Simulation summary

α-alumina in R-3c, Cl_O–Ga_Al pair, ground-state structure at each charge state q | DD-r²SCAN (remark: the supercell may bias an open shell's anisotropy; not checked against measurements) | minimum principal component of the elastic dipole tensor, charge state +2, Fermi level at the valence band maximum (positive for expansion): 19.1 eV | middle eigenvalue of the elastic dipole tensor, charge state +2, E_F at the valence band maximum (positive for lattice expansion): 23.6 eV | largest elastic dipole eigenvalue at charge +2, Fermi energy at the valence-band maximum (positive if the lattice expands): 42.4 eV